Rb₂SnBr₄ (Cmmm) / r2SCAN+rVV10 / valence-band separation E_v1 − E_v2 1.31 eV
Li6US6 (R-3m) / r2SCAN / valence-band separation E_v1 − E_v2 0.58 eV
Rb₂Al₂V₂O₉ (P1̄) / r2SCAN / valence-band separation E_v1 − E_v2 0.01 eV
CsCuSeBr₆ (C2) / r2SCAN+rVV10 / valence-band separation E_v1 − E_v2 0.13 eV
KAuO (I4/mmm) / r2SCAN / valence-band separation E_v1 − E_v2 0.50 eV
BaMgSe₂ (Cmcm) / r2SCAN+rVV10 / valence-band separation E_v1 − E_v2 0.15 eV
C₁₁H₁₇Cl₃O₄ (P2₁) / r2SCAN+rVV10 / valence-band separation E_v1 − E_v2 0.00 eV
Tl2Zr(BO3)2 (R-3m) / r2SCAN+rVV10 / valence-band separation E_v1 − E_v2 0.32 eV
Sr₃H₅F (Cmcm) / r2SCAN / valence-band separation E_v1 − E_v2 1.01 eV
ZnSiAsP (Cc) / r2SCAN / valence-band separation E_v1 − E_v2 0.09 eV
Ac₂AsH₂Cl (P3̄m1) / r2SCAN / valence-band separation E_v1 − E_v2 0.12 eV
BaSrMo2O8 (I-4m2) / r2SCAN / valence-band separation E_v1 − E_v2 0.00 eV